Calculated properties

Crystal, Symmetry, System, Method, Remark, "Transverse orbital magnetoresistance Δρ/ρ (averaged over three axes, with field times mean free path at 100 T nm) [%]", "Transverse orbital magnetoresistance Δρ/ρ (averaged over three axes, with field times mean free path at 1000 T nm) [%]", "Longitudinal orbital magnetoresistance Δρ/ρ (averaged over three axes, with field times mean free path at 100 T nm) [%]", "Longitudinal orbital magnetoresistance Δρ/ρ (averaged over three axes, with field times mean free path at 1000 T nm) [%]"
monoclinic Ca-Cu compound CaCu, "P21/m, monoclinic", "r2SCAN-relaxed structure, b < a < c", LAK + Boltzmann transport with a constant mean free path, not checked against measurements, 5.3, 88, 2.0, 21
hexagonal Lu-Re compound LuRe2, "P63/mmc, hexagonal", after r2SCAN structural relaxation, PBEsol + Boltzmann transport with a constant mean free path, not checked against measurements, 2.1, 51, 0.78, 10
tetragonal HfGeTe, "P4/nmm, tetragonal", after r2SCAN structural relaxation, LAK + Boltzmann transport with a constant mean free path, not checked against measurements, 3.6, 110, 3.1, 58
Au4Al, P213, r2SCAN structure, r²SCAN + Boltzmann transport with a constant mean free path, not checked against measurements, 4.1, 100, 1.9, 28
tetragonal strontium osmium phosphide SrOs2P2, "I4/mmm, tetragonal", after r2SCAN structural relaxation, HSE06 + Boltzmann transport with a constant mean free path, not checked against measurements, 0.33, 16, 0.041, 1.4
niobium trisulfide-HP, "P21/m, monoclinic", "r2SCAN-relaxed structure, b < a < c", PBEsol + Boltzmann transport with a constant mean free path, "not checked against measurements; without dispersion, so weakly bound layers or chains may lie too far apart", 2.7, 150, 1.6, 40
tetragonal Mg-Rh compound Mg2Rh, "I4/mmm, tetragonal", after r2SCAN structural relaxation, HSE06 + Boltzmann transport with a constant mean free path, not checked against measurements, 0.47, 17, 0.20, 8.8
orthorhombic Sr-Pd-In compound SrPdIn4, "Cmcm, orthorhombic", "r2SCAN cell and atomic positions, with b > c > a", r²SCAN + Boltzmann transport with a constant mean free path, not checked against measurements, 3.8, 72, 1.5, 22
tetragonal Ni-Ga compound NiGa5, "I4/mcm, tetragonal", after r2SCAN structural relaxation, r²SCAN + spin-orbit coupling + Boltzmann transport with a constant mean free path, not checked against measurements, 3.9, 110, 2.1, 30
hexagonal zirconium copper antimonide Zr5CuSb3, "P63/mcm, hexagonal", after r2SCAN structural relaxation, LAK + Boltzmann transport with a constant mean free path, not checked against measurements, 3.1, 62, 1.5, 23
hexagonal Mg-Ir compound Mg3Ir, "P63/mmc, hexagonal", after r2SCAN structural relaxation, PBEsol + Boltzmann transport with a constant mean free path, not checked against measurements, 1.1, 29, 0.74, 14
cubic sodium platinum oxide NaPt3O4, "Pm-3n, cubic", after r2SCAN structural relaxation, LAK + Boltzmann transport with a constant mean free path, not checked against measurements, 1.4, 32, 0.15, 1.6
orthorhombic niobium nickel boride NbNiB, "Cmcm, orthorhombic", "relaxed using the r2SCAN functional, c the shortest axis and b the longest", r²SCAN + Boltzmann transport with a constant mean free path, not checked against measurements, 1.4, 46, 0.55, 11
alpha-Ti, P63/mmc, r2SCAN structure, PBEsol + Boltzmann transport with a constant mean free path, not checked against measurements; the lattice has imaginary phonons at 295 K in one or more functionals, 0.37, 19, 0.11, 3.6
cubic lanthanum bismuthide (LaBi), "Fm-3m, cubic", after r2SCAN structural relaxation, LAK + Boltzmann transport with a constant mean free path, "not checked against measurements; without dispersion, so weakly bound layers or chains may lie too far apart; its Fermi surface is small, so slight doping could change this greatly", 4.8, 180, 0.47, 3.0
tetragonal platinum aluminum phosphide Pt5AlP, "P4/mmm, tetragonal", after r2SCAN structural relaxation, r²SCAN + Boltzmann transport with a constant mean free path, not checked against measurements, 1.4, 45, 0.38, 10
tetragonal lutetium nickel silicide LuNi2Si2, "I4/mmm, tetragonal", after r2SCAN structural relaxation, r²SCAN + Boltzmann transport with a constant mean free path, not checked against measurements, 0.83, 24, 0.43, 11
gamma-Nb4N3, "I4/mmm, tetragonal", after r2SCAN structural relaxation, r²SCAN + Boltzmann transport with a constant mean free path, not checked against measurements, 0.85, 26, 0.25, 5.4
NbNiAs2, Pnma, "r2SCAN structure, axes b < a < c", r²SCAN + Boltzmann transport with a constant mean free path, not checked against measurements, 2.1, 53, 1.1, 25
NiAs-type NbS, P63/mmc, r2SCAN structure, r²SCAN + spin-orbit coupling + Boltzmann transport with a constant mean free path, not checked against measurements; the lattice has imaginary phonons at 295 K in one or more functionals, 1.5, 37, 0.45, 12
D023-ZrGa3, I4/mmm, r2SCAN structure, LAK + Boltzmann transport with a constant mean free path, not checked against measurements, 1.2, 40, 0.74, 22
orthorhombic calcium nickel germanide Ca4Ni4Ge3, "Cmcm, orthorhombic", r2SCAN-optimized geometry with lattice parameters a < b < c, LAK + Boltzmann transport with a constant mean free path, not checked against measurements, 4.2, 82, 3.4, 38
hexagonal lanthanum nickel antimonide LaNiSb, "P63/mmc, hexagonal", after r2SCAN structural relaxation, PBEsol + Boltzmann transport with a constant mean free path, not checked against measurements, 1.4, 49, 0.069, 1.1
Hf2Al, I4/mcm, r2SCAN structure, LAK + Boltzmann transport with a constant mean free path, not checked against measurements, 1.9, 39, 1.1, 18